DFT results

PBEsol predicts that Zr₂CN (space group P4/mmm) (under biaxial strain of +3% in the (100) plane, other dimensions fixed) has a mean distance to the nearest neighbour of 2.340 Å, a shortest distance from C to its first shell of neighbours of 2.340 Å and a longest distance from C to its first shell of neighbours of 2.375 Å.
PBEsol gives ScTaIn2As2 (space group F222) (+2.25% biaxial strain in the (001) plane, other dimensions held) a mean distance to the nearest neighbour of 2.809 Å, a shortest distance from As to its first shell of neighbours of 2.809 Å and a longest distance from As to its first shell of neighbours of 3.136 Å.
PBE predicts that Pb₂HfNbO₆ (space group P4/mmm) (sheared by +6.75% between the [110] and [001] axes) has a mean distance to the nearest neighbour of 2.191 Å, a shortest distance from O to its first shell of neighbours of 2.034 Å and a longest distance from O to its first shell of neighbours of 2.098 Å.
PBE predicts that Ga₃AlO₆ (space group Cm) (+1.5% strain along [001], no Poisson relaxation) has a mean distance to the nearest neighbour of 1.886 Å, a shortest distance from O to its first shell of neighbours of 1.860 Å and a longest distance from O to its first shell of neighbours of 2.110 Å.
PBEsol predicts that Ga4PBi2Sb (space group I-42m) (+4.5% uniaxial strain along [001], other dimensions held) has a mean distance to the nearest neighbour of 2.548 Å, a shortest distance from P to its first shell of neighbours of 2.434 Å and a longest distance from P to its first shell of neighbours of 2.434 Å.
PBE+D3(BJ) predicts that GaAl₂B₃N₆ (space group Cm) (+1.5% strain along [010], no Poisson relaxation) has a mean distance to the nearest neighbour of 1.617 Å, a shortest distance from B to its first shell of neighbours of 1.448 Å and a longest distance from B to its first shell of neighbours of 1.571 Å.
PBEsol predicts that VOTe (space group Cmmm) (in the VOSe lattice) has a mean distance to the nearest neighbour of 2.106 Å and a mean distance from the Te site to its 3 nearest neighbours of 2.470 Å.
PBEsol gives CsCl-type RbBr (space group Pm-3m) (+2.25% uniaxial strain along [110], other dimensions held) a mean distance to the nearest neighbour of 3.527 Å, a shortest distance from Rb to its first shell of neighbours of 3.527 Å and a longest distance from Rb to its first shell of neighbours of 3.580 Å.
PBE predicts that HfH₂ (hafnium dihydride) (space group Fm3̄m) (in the TiH₂ lattice) has a mean distance to the nearest neighbour of 1.914 Å and a mean distance from the Hf site to its 8 nearest neighbours of 1.914 Å.
PBEsol predicts that PtSi (space group Pmmn) (on the lattice of NiSi) has a mean distance to the nearest neighbour of 2.269 Å and a mean distance from the Pt site to its 10 nearest neighbours of 2.493 Å.
PBEsol predicts that SnSiO4 (space group Cmmm) (+1.5% shear strain between [010] and [100]) has a mean distance to the nearest neighbour of 1.839 Å, a shortest distance from Sn to its first shell of neighbours of 2.020 Å and a longest distance from Sn to its first shell of neighbours of 2.079 Å.
PBE+D3(BJ) gives InGa2AlS4 (space group P3m1) (on the lattice of InGa2AlSe4) a mean distance to the nearest neighbour of 2.442 Å and a mean distance from the S site to its 3 nearest neighbours of 2.442 Å.
PBE predicts that E-phase TiNiSi (+3% strain along [010], no Poisson relaxation) has a mean distance to the nearest neighbour of 2.433 Å, a shortest distance from Si to its first shell of neighbours of 2.341 Å and a longest distance from Si to its first shell of neighbours of 2.679 Å.
PBEsol predicts that W3Mo2 (space group C2/m) (+3% shear strain between [001] and [010]) has a mean distance to the nearest neighbour of 2.686 Å, a shortest distance from Mo to its first shell of neighbours of 2.685 Å and a longest distance from Mo to its first shell of neighbours of 2.761 Å.
PBE+D3(BJ) predicts that TiSnS₄ (space group P3̄m1) (under biaxial strain of +1.6% in the (0001) plane, other dimensions fixed) has a mean distance to the nearest neighbour of 2.513 Å, a shortest distance from Ti to its first shell of neighbours of 2.464 Å and a longest distance from Ti to its first shell of neighbours of 2.464 Å.
PBEsol gives BaCdF₂Cl₂ (space group R3̄m) (in the BaHgF₂Cl₂ lattice) a mean distance to the nearest neighbour of 2.423 Å.
PBEsol gives AsAlNSb (space group R3m) (on the lattice of InAlNSb) a mean distance to the nearest neighbour of 2.179 Å and a mean distance from the As site to its 3 nearest neighbours of 2.244 Å.
PBEsol gives a 2D form of As₂SeTe₂ (in the Sb₂SeTe₂ lattice) a mean distance to the nearest neighbour of 2.851 Å, a height between the outermost atoms of 6.183 Å and a mean distance from the As site to its 6 nearest neighbours of 2.856 Å.
PBEsol gives Ge₇Si (space group C2/m) (under biaxial strain of +1% in the (001) plane, other dimensions fixed) a mean distance to the nearest neighbour of 2.442 Å, a shortest distance from Ge to its first shell of neighbours of 2.423 Å and a longest distance from Ge to its first shell of neighbours of 2.487 Å.
PBE predicts that α-quartz BeF2 (space group P3121) (+2.25% shear strain between [11-20] and [0001]) has a mean distance to the nearest neighbour of 1.563 Å, a shortest distance from F to its first shell of neighbours of 1.560 Å and a longest distance from F to its first shell of neighbours of 1.569 Å.
PBEsol gives Al₂NAs (space group P3m1) (in the Ga₂NAs lattice) a mean distance to the nearest neighbour of 2.073 Å and a mean distance from the Al site to its first shell of neighbours of 2.062 Å.
PBEsol gives HfZr₂WC₄ (space group Cm) (+1% strain along [001], no Poisson relaxation) a mean distance to the nearest neighbour of 2.247 Å, a shortest distance from C to its first shell of neighbours of 2.216 Å and a longest distance from C to its first shell of neighbours of 2.359 Å.
PBE+D3(BJ) gives TiVI6 (space group P-31m) (+1% uniaxial strain along [0001], other dimensions held) a mean distance to the nearest neighbour of 2.758 Å, a shortest distance from I to its first shell of neighbours of 2.757 Å and a longest distance from I to its first shell of neighbours of 2.760 Å.
PBEsol predicts that Ga₃AlN₂P₂ (space group Cm) (sheared by +2.25% between the [010] and [100] axes) has a mean distance to the nearest neighbour of 2.046 Å, a shortest distance from N to its first shell of neighbours of 1.877 Å and a longest distance from N to its first shell of neighbours of 2.109 Å.
PBEsol gives a 2D form of GeSb₂Se₄ a mean distance to the nearest neighbour of 2.756 Å, a height between the outermost atoms of 10.29 Å, a lattice constant a of 3.949 Å and a mean distance from the Se site to its first shell of neighbours of 2.861 Å.
r²SCAN predicts that ScCu2InO4 (space group C2/m) (+3% biaxial strain in the (010) plane, other dimensions held) has a mean distance to the nearest neighbour of 1.956 Å, a shortest distance from In to its first shell of neighbours of 2.208 Å and a longest distance from In to its first shell of neighbours of 2.267 Å.
PBE+D3(BJ) predicts that Zr₄S₅Se₃ (space group Pm) (in the Pt₄S₅Se₃ lattice) has a mean distance to the nearest neighbour of 2.501 Å and a mean distance from the Zr site to its 6 nearest neighbours of 2.557 Å.
PBEsol predicts that Sr₂HfTiO₆ (space group I4/m) (under biaxial strain of -1.5% in the (001) plane, other dimensions fixed) has a mean distance to the nearest neighbour of 2.075 Å, a shortest distance from Ti to its first shell of neighbours of 1.934 Å and a longest distance from Ti to its first shell of neighbours of 1.967 Å.
PBE predicts that Ti₃VO₈ (space group P4̄m2) (+1.6% strain along [001], no Poisson relaxation) has a mean distance to the nearest neighbour of 1.943 Å, a shortest distance from Ti to its first shell of neighbours of 1.946 Å and a longest distance from Ti to its first shell of neighbours of 2.037 Å.
PBE gives NaMnAs (space group P4/nmm) (sheared by +6.75% between the [110] and [001] axes) a mean distance to the nearest neighbour of 2.684 Å, a shortest distance from Na to its first shell of neighbours of 3.014 Å and a longest distance from Na to its first shell of neighbours of 3.794 Å.
r²SCAN gives ZrTi₃Si₈ (space group Amm2) (+1.5% strain along [100], no Poisson relaxation) a mean distance to the nearest neighbour of 2.519 Å, a shortest distance from Si to its first shell of neighbours of 2.368 Å and a longest distance from Si to its first shell of neighbours of 3.183 Å.
PBEsol predicts that a 2D form of TiVSnS₆ (strained +1% along both in-plane axes) has a mean distance to the nearest neighbour of 2.389 Å, a height between the outermost atoms of 2.913 Å, a shortest distance from Ti to its first shell of neighbours of 2.392 Å and a longest distance from Ti to its first shell of neighbours of 2.457 Å.